First-principles data

With HISS, we obtain for an O vacancy with 2 N in place of 2 O beside it near the interface of amorphous Al2O3 on amorphous InGa3Zn2O8 (0.7 Å into the amorphous Al2O3 from interface 1) (remark: one site in one model; a metastable level in HSE06; includes a wider rearrangement of the stack; the same calculation in HSE06 missed its lab check) a Fermi level above the amorphous InGa3Zn2O8 VBM at which charge states +1 and 0 have equal formation energy of 2.73 eV.

Calculations on oxygen vacancy near the a-HfO2/a-InGa3Zn2O8 interface (within non-crystalline InGa3Zn2O8, 0.7 Å from interface no. 2) with DFT-HSE06 (remark: one site in one model; one charge is only metastable; a lower structure may be missing; this method missed its lab check) yield a Fermi level above the amorphous InGa3Zn2O8 VBM at which charge states +2 and +1 have equal formation energy of 3.91 eV.